Simulation summary

BaCl6Mg2 [P-31m, trigonal]; r2SCAN+rVV10; formation energy -2.46 eV per atom